First-principles data

crystal, space group, case, functional, remark, result
diamond cubic Si, Fd-3m, "B on Si's site next to Sb on Si's site, charge 0, C3v symmetry, local vibrational mode: the highest of 2, 2-fold degenerate", RPBE at r²SCAN's lattice, -, "harmonic vibrational frequency (64-site supercell, single k-point) 643 cm⁻¹"
α-quartz SiO2, P3221, "C on Si's site next to a vacancy of Si, charge 0, C1 symmetry, local vibrational mode: the 2nd highest of 5, in a phonon gap", RPBE at r²SCAN's lattice, "its lab check passed, but had no case like this; may depend on the cell's size and k-points", harmonic vibrational wavenumber 931 cm⁻¹
4H-SiC, P63mc, "N-H pair (N_C–H_i), 4H polytype, charge 0, Cs symmetry, local vibrational mode: the highest of 4", HSE06 at r²SCAN's lattice, -, harmonic vibrational wavenumber 1741 cm⁻¹
monoclinic HfO2, P21/c, "Si on Hf's site next to interstitial Li, charge -1, C1 symmetry, local vibrational mode: the only one, mainly a stretch of O-Si", r²SCAN, "its lab check passed, but had no case like this; may lie within the host's longitudinal optical band", harmonic vibrational wavenumber 844 cm⁻¹; harmonic wavenumber for ²⁸Si → ³⁰Si isotopic substitution at the Si atom of the defect 839 cm⁻¹
bare Cu(111), -, "band of the S-C stretch of CH2 bonded to C and S (mixed with the skeletal bend at CH2 bonded to C and S; one mode per cell) at the reacting site after the step EtSH → SEt* + H* (EtSH dissociates at a bond to H), 0.9 nm² cell", r²SCAN+rVV10, such values missed their lab check in r2SCAN+rVV10; the product may have lower forms, ω_harm 605 cm⁻¹; harmonic frequency of the deuterated isotopologue (D replacing H) 568 cm⁻¹
gaseous AlFI⁺, -, "singlet, cation of: fluoroiodoaluminium", ωB97X-D3(BJ), -, "ω_1 (harmonic, 4 modes in ascending order) 145 cm⁻¹; ω_2 (harmonic, 4 modes in ascending order) 150 cm⁻¹; ω_3 (harmonic, 4 modes in ascending order) 358 cm⁻¹; ω_4 (harmonic, 4 modes in ascending order) 1002 cm⁻¹"
β-Si3N4, -, "C-Ge pair (C_Si–Ge_Si), charge +1, C1 symmetry, local vibrational mode: the 2nd highest of 2", r²SCAN, -, harmonic vibrational wavenumber 1228 cm⁻¹; ω_harm (¹²C → ¹³C at the defect's C) 1198 cm⁻¹
surface-hydroxylated α-Al2O3(0001) with bridge-bonded OH at an areal density of 15.3 nm⁻², -, "band of the skeletal bend at Al bonded to six O (mixed with the Al-O stretch of OH bonded to two Al and Mo; Al-O stretch of O bonded to two Al and Mo; one mode per cell) at the reacting site after the step O-H* + O-MoF5* → (O)2MoF4* + HF (earlier: MoF6 binds at O-H and loses F as HF), slab model with a cell area of 1.4 nm²", rev-vdW-DF2, "such values missed their lab check in r2SCAN+rVV10; the product may have lower forms; less sure, as it couples to atoms that were held", ω_harm 633 cm⁻¹